First-principles data

interstitial H near the interface of amorphous Al2O3 on ZnO(11-20), 2.3 Å into the ZnO from interface 1, bonded to 1 O at charge +1, bonded to 2 Zn at charge -1 by TASK (remark: one site in one model; a metastable level in HSE06; the same calculation in HSE06 missed its lab check) → thermodynamic charge-state transition energy (0/-1) from the valence band top of ZnO 0.54 eV